First-principles data

W2IrPt [I4/mmm]
functional: PET-OMat-S (machine-learned potential)
volume: 15.3 Å³ per atom

Ba3InN [Pm-3m]
functional: HSE06 hybrid DFT
volume: 35.0 Å³ per atom